Cs₃KMoWO₈ (space group P3m1, trigonal) by AM05 => electron band mass 3.59 m_0
LiNbO3-type ZnGeO₃ by DFT-r2SCAN => cell length a 5.016 Å, c 13.05 Å, mass per unit volume 6.516 g/cc, mean nearest-neighbour (NN) spacing 1.892 Å, average distance between Ge and its 6 nearest neighbours 1.911 Å
BaZnAsH (space group P4/nmm, tetragonal) by DFT-PBEsol => G_VRH 27.48 GPa, polycrystalline Young's modulus (Hill) 68.98 GPa, c11 105.3 GPa, c12 21.67 GPa, c13 33.33 GPa
RbAuClF₂ (space group C2/m, monoclinic) by DFT-PBEsol => θ_D^el 99.88 K